First-principles data

crystal  space group  theory  calculated band gap [eV]
LaTaO4  I4_1/a, tetragonal  GW (G0W0 from r2SCAN)  7.32
LiYbYWO6  P21  HSE06 hybrid DFT  1.31
ScIn3P4  P6_3mc, hexagonal  r2SCAN+rVV10  1.92
NbGaGe  Fdd2, orthorhombic  HSE06 hybrid DFT  0.00